Computed values

Ir1 Ni1 Si2 Ti2 (100) surface (Pmn21), 3.7 Å film by r2SCAN => electronic density of states near the Fermi level (within about 0.2 eV) 0.910 states/eV per atom
Al2 As1 Sb1 (P4mm), two-dimensional (2D) nanosheet, 2 layers by PBE+D3(BJ) => electronic density of states near the Fermi level (within about 0.2 eV) 0.092 states/eV per atom
TaNbC2 (P-6m2), (11-20) surface, 4.5 Å film by RPBE => electronic density of states near the Fermi level (within about 0.2 eV) 0.618 states/eV per atom
Ag (Fm-3m) by r2SCAN => electronic density of states near the Fermi level (within about 0.2 eV) 0.264 states/eV per atom, mean carrier speed at the Fermi energy 14.52 10⁵ m/s
C1 Si1 Ti2 (Imm2) by LDA => electronic density of states near the Fermi level (within about 0.2 eV) 0.892 states/eV per atom, mean carrier speed at the Fermi energy 2.095 10⁵ m/s
B1 YSb by WC => electronic density of states near the Fermi level (within about 0.2 eV) 0.146 states/eV per atom
Pt by PBE => electronic density of states near the Fermi level (within about 0.2 eV) 1.883 states/eV per atom, mean carrier speed at the Fermi energy 4.063 10⁵ m/s
B2 RuAl (110) surface (Pm-3m), 6.4 Å film by LDA => electronic density of states near the Fermi level (within about 0.2 eV) 1.000 states/eV per atom
Al2 Co1 Ir1, (110)-cut slab, about 8 Å thick, with Ag for the outermost Al by r2SCAN => electronic density of states near the Fermi level (within about 0.2 eV) 0.450 states/eV per atom, spin polarization P close to the Fermi level -10.30 %, largest local spin magnetic moment μ_spin 1.973 Bohr magnetons
As1 Bi1 In2 (P4mm), two-dimensional (2D) nanosheet, 3 layers by PBEsol+D3 => electronic density of states near the Fermi level (within about 0.2 eV) 0.298 states/eV per atom
ScGa3C3 (P-6m2) by r2SCAN => electronic density of states near the Fermi level (within about 0.2 eV) 0.544 states/eV per atom
hcp Ir by PBE => electronic density of states near the Fermi level (within about 0.2 eV) 1.230 states/eV per atom
MoGeSi (I4mm), (110) surface, 11.5 Å film by LDA => electronic density of states near the Fermi level (within about 0.2 eV) 0.532 states/eV per atom
Cu1 Se2 Zn1 (11-20) surface (R3m), 7.8 Å film by PBE => electronic density of states near the Fermi level (within about 0.2 eV) 0.554 states/eV per atom
Ni3Te2 (P21/m) by PBEsol => electronic density of states near the Fermi level (within about 0.2 eV) 0.819 states/eV per atom
In (Im-3m), (110) surface, 15.7 Å film by PW91 (remark: doubtful) => electronic density of states near the Fermi level (within about 0.2 eV) 0.564 states/eV per atom
Ta2VC3 (Immm), (010) surface, 4.4 Å film by PBEsol (remark: doubtful) => electronic density of states near the Fermi level (within about 0.2 eV) 0.423 states/eV per atom
B20 NiSi (001) surface, 11.2 Å film by r2SCAN+rVV10 => electronic density of states near the Fermi level (within about 0.2 eV) 0.313 states/eV per atom
Hf1 Se6 Ti1 Zr1 (R3), two-dimensional (2D) nanosheet, 2 layers by RPBE (remark: doubtful) => electronic density of states near the Fermi level (within about 0.2 eV) 0.097 states/eV per atom
Co4 Ru3 (100) surface (C2/m), 4.1 Å film by PBE => electronic density of states near the Fermi level (within about 0.2 eV) 2.206 states/eV per atom
Cd3 Th1 (0001) surface (P63/mmc), 9.8 Å film by r2SCAN+SOC (remark: doubtful) => electronic density of states near the Fermi level (within about 0.2 eV) 0.623 states/eV per atom
KNi2Se2 (I4/mmm), (100) surface, 7.8 Å film by PBEsol => electronic density of states near the Fermi level (within about 0.2 eV) 0.995 states/eV per atom
Cu1 Sn4 (Ccce) by PBE+D3 => electronic density of states near the Fermi level (within about 0.2 eV) 0.427 states/eV per atom
Ge1 Ni2 Si1, (100)-cut slab, about 9 Å thick by PBEsol => electronic density of states near the Fermi level (within about 0.2 eV) 0.373 states/eV per atom